Task: estimate the HSE06 result for the H-decorated Sn_In defect in the near-interface region of a-Al2O3 on bixbyite In2O3(001) (in bixbyite In2O3, 0.9 Å from interface 1) (remark: one site in one model; shallow levels aren't counted).
Answer: stable charge state across the band gap of bixbyite In2O3 2 e